With ωB97X-D3(BJ), we obtain for vapor-phase SiF$_{2}$ insertion into a bond of NiCl$_{2}$ producing Ni(SiClF$_{2}$)Cl (remark: the bond is only partly broken in the product) a r(Ni···Cl) in the product (cleaved bond) of 2.25 Å, a Mayer bond index for the cleaved Ni-Cl bond in the product of 0.48, a new Ni–Si bond length in the product of 2.05 Å, a Mayer bond order between the newly bonded Ni and Si atoms in the product of 1.08, a new Si–Cl bond length in the product of 2.15 Å and a Mayer bond order between the newly bonded Si and Cl atoms in the product of 0.87.
With ωB97X-D3(BJ), we obtain for the reactant complex of the gas-phase protolysis Ni(tmeda)Cl2 + CH3CH(CH3)OH → Ni(CH3CH(CH3)O)(tmeda)Cl + HCl (triplet; tmeda: tetramethylethylenediamine) a distance between the Ni and Cl atoms whose bond is broken in the reaction of 2.30 Å, a Ni-Cl MBO (bond broken on reaction) of 0.71, a distance between the H and O atoms whose bond is broken in the reaction of 0.97 Å, a H-O MBO (bond broken on reaction) of 0.91, a d(Ni–O) for the bond formed by the reaction of 2.21 Å and a Mayer bond order of the Ni–O bond formed in the reaction of 0.27.
Calculations on the product complex of the gas-phase ligand exchange NiCl2 + Al(N(CH3)2)3 → Ni(N(CH3)2)Cl + Al(N(CH3)2)2Cl (triplet) with ωB97X-V yield a distance between the Ni and Cl atoms whose bond is broken in the reaction of 3.63 Å, a Ni-Cl MBO (bond broken on reaction) of 0.00, a distance between the Al and N atoms whose bond is broken in the reaction of 1.93 Å, an Al-N MBO (bond broken on reaction) of 0.66, a d(Ni–N) for the bond formed by the reaction of 2.00 Å and a Mayer bond order of the Ni–N bond formed in the reaction of 0.59.